DFT results

According to r²SCAN, orthorhombic Sc₂Pd₆Pt [Fmmm] has a states at the Fermi level per eV per atom of its element (Sc 3d) of 0.28, a states at the Fermi level per eV per atom of its element (Pd 4d) of 0.32 and a states at the Fermi level per eV per atom of its element (Pt 5d) of 0.34.

According to r²SCAN, tetragonal Mn₃Ni₉Ga₄ [P4/mmm] has a states at the Fermi level per eV per atom of its element (Mn 3d) of 0.20, a states at the Fermi level per eV per atom of its element (Ni 3d) of 0.40, a states at the Fermi level per eV per atom of its element (Ga 4s) of 0.043 and a states at the Fermi level per eV per atom of its element (Ga 4p) of 0.25.

At the r2SCAN+rVV10 level, hexagonal Ca₆AuSb₂ [P6̄2m] shows a states at the Fermi level per eV per atom of its element (Ca 3d) of 0.10, a states at the Fermi level per eV per atom of its element (Au 5d) of 0.007, a states at the Fermi level per eV per atom of its element (Sb 5s) of 0.003 and a states at the Fermi level per eV per atom of its element (Sb 5p) of 0.042.

At the r²SCAN level, GdCoGa5 [P4/mmm] shows a states at the Fermi level per eV per atom of its element (Gd 5d) of 0.28, a states at the Fermi level per eV per atom of its element (Gd 4f) of 0.060, a states at the Fermi level per eV per atom of its element (Co 3d) of 0.49, a states at the Fermi level per eV per atom of its element (Ga 4s) of 0.036 and a states at the Fermi level per eV per atom of its element (Ga 4p) of 0.16.

At the r²SCAN level, trigonal BaCaAu₂In₂ [P3̄m1] shows a states at the Fermi level per eV per atom of its element (Ba 5d) of 0.75, a states at the Fermi level per eV per atom of its element (Ca 3d) of 0.59, a states at the Fermi level per eV per atom of its element (Au 5d) of 0.11, a states at the Fermi level per eV per atom of its element (In 5s) of 0.029 and a states at the Fermi level per eV per atom of its element (In 5p) of 1.36.

At the r²SCAN level, rhombohedral Y₃Mg₂ [R3̄c] shows a states at the Fermi level per eV per atom of its element (Y 4d) of 1.31.

According to r²SCAN, orthorhombic Mg₅Sn₂Si₂ [Cmce] has a states at the Fermi level per eV per atom of its element (Sn 5s) of 0.052, a states at the Fermi level per eV per atom of its element (Sn 5p) of 0.37 and a states at the Fermi level per eV per atom of its element (Si 3p) of 0.15.

According to r²SCAN, tetragonal Sr₂MnIr₃Ge₄ [P4̄m2] has a states at the Fermi level per eV per atom of its element (Sr 4d) of 0.39, a states at the Fermi level per eV per atom of its element (Mn 3d) of 0.54, a states at the Fermi level per eV per atom of its element (Ir 5d) of 0.66, a states at the Fermi level per eV per atom of its element (Ge 4s) of 0.048 and a states at the Fermi level per eV per atom of its element (Ge 4p) of 0.41.

At the r²SCAN level, CaSc2Zr3N6 [C2/m] shows a states at the Fermi level per eV per atom of its element (Ca 3d) of 0.13, a states at the Fermi level per eV per atom of its element (Sc 3d) of 0.32, a states at the Fermi level per eV per atom of its element (Zr 4d) of 0.39 and a states at the Fermi level per eV per atom of its element (N 2p) of 0.072.

At the r²SCAN level, W2GaSi3 [P4mm] shows a states at the Fermi level per eV per atom of its element (W 5d) of 0.74, a states at the Fermi level per eV per atom of its element (Ga 4s) of 0.010, a states at the Fermi level per eV per atom of its element (Ga 4p) of 0.064 and a states at the Fermi level per eV per atom of its element (Si 3p) of 0.058.

According to r2SCAN+rVV10, tetragonal Ce₂USe₄ [I4̄2d] has a states at the Fermi level per eV per atom of its element (Ce 5d) of 0.48, a states at the Fermi level per eV per atom of its element (Ce 4f) of 0.97, a states at the Fermi level per eV per atom of its element (U 6d) of 0.58, a states at the Fermi level per eV per atom of its element (U 5f) of 0.87 and a states at the Fermi level per eV per atom of its element (Se 4p) of 0.051.

According to r2SCAN+rVV10, rhombohedral Y₈CN₃ [R3̄m] has a states at the Fermi level per eV per atom of its element (Y 4d) of 0.69, a states at the Fermi level per eV per atom of its element (C 2p) of 0.095 and a states at the Fermi level per eV per atom of its element (N 2p) of 0.040.

At the r²SCAN level, tetragonal La₂Ga₂Al [P4/mbm] shows a states at the Fermi level per eV per atom of its element (La 5d) of 0.88, a states at the Fermi level per eV per atom of its element (La 4f) of 0.097, a states at the Fermi level per eV per atom of its element (Ga 4s) of 0.047, a states at the Fermi level per eV per atom of its element (Ga 4p) of 0.63 and a states at the Fermi level per eV per atom of its element (Al 3p) of 0.25.

According to r²SCAN, tetragonal ZrNiRhGa [I4̄m2] has a states at the Fermi level per eV per atom of its element (Zr 4d) of 0.23, a states at the Fermi level per eV per atom of its element (Ni 3d) of 0.24, a states at the Fermi level per eV per atom of its element (Rh 4d) of 0.16, a states at the Fermi level per eV per atom of its element (Ga 4s) of 0.004 and a states at the Fermi level per eV per atom of its element (Ga 4p) of 0.18.

According to r²SCAN, Ti6IrCu [I4/mmm] has a states at the Fermi level per eV per atom of its element (Ti 3d) of 1.03, a states at the Fermi level per eV per atom of its element (Ir 5d) of 0.23 and a states at the Fermi level per eV per atom of its element (Cu 3d) of 0.063.

According to r²SCAN, Hf2GaGe3 [Amm2] has a states at the Fermi level per eV per atom of its element (Hf 5d) of 0.41, a states at the Fermi level per eV per atom of its element (Ga 4s) of 0.022, a states at the Fermi level per eV per atom of its element (Ga 4p) of 0.14, a states at the Fermi level per eV per atom of its element (Ge 4s) of 0.013 and a states at the Fermi level per eV per atom of its element (Ge 4p) of 0.10.